Mn3Pd2Ni in Imma by r²SCAN => magnetic moment 2.32 μB per atom
Rh7Zn in Fm-3m by r²SCAN => density of states within about 0.2 eV of the Fermi level 1.127 states/eV per atom
intermetallic RhIn3 in Cmcm by MACE-MPA-0 (machine-learned potential) => bulk modulus 74 GPa
SrAg2SiTe3Se in P1 by MACE-MPA-0+D3(BJ) (machine-learned potential) => formation energy -0.52 eV per atom
intermetallic Ni2Cu3Au3 in P2/m by MACE-MPA-0 (machine-learned potential) => shear modulus (Hill average) 38.84 GPa, Young's modulus (Hill average) 106.7 GPa, Poisson's ratio (Hill average) 0.373, longitudinal speed of sound in a polycrystal 3.830 km/s, transverse speed of sound in a polycrystal 1.723 km/s, elastic Debye temperature 238.6 K
Ti2Au2AlGa in P-4m2 by r²SCAN => elastic constant C13 106.4 GPa, elastic constant C33 181.1 GPa, elastic constant C44 74.80 GPa, Poisson's ratio (Hill average) 0.311, longitudinal speed of sound in a polycrystal 4.861 km/s, transverse speed of sound in a polycrystal 2.544 km/s
intermetallic TaNbAu8Ag2 in P4/mmm, +0.75% [001] uniaxial strain by r²SCAN => density of states within about 0.4 eV of the Fermi level 0.444 states/eV per atom
intermetallic TiFe2Zn in P4/mmm, with the lattice vectors of TiFe2Cd by r²SCAN (remark: doubtful) => bulk modulus 68 GPa